Computed values

Calculations on BiBSe3O9 (P21/c, no. 14) with r2SCAN meta-GGA yield a B quadrupolar coupling magnitude of 0.427 MHz and a highest ν_NQR(B) of 0.232 MHz.
Calculations on ZnPt9La2 (Cmmm, no. 65) with r2SCAN meta-GGA yield a Zn quadrupolar coupling magnitude of 23.1 MHz and a highest ν_NQR(Zn) of 6.57 MHz.
Calculations on MAX-phase InZr2N with r2SCAN meta-GGA yield an In quadrupolar coupling magnitude of 453 MHz, a highest ν_NQR(In) of 75.5 MHz, a N-site Vzz of -0.13 ×10²¹ V/m², an EFG asymmetry (N) of 0.00, a N quadrupolar coupling magnitude of 0.062 MHz and a highest ν_NQR(N) of 0.047 MHz.
With r2SCAN+rVV10, we obtain for Ca2N (P-3m1, no. 164) a N quadrupolar coupling magnitude of 0.649 MHz and a highest ν_NQR(N) of 0.487 MHz.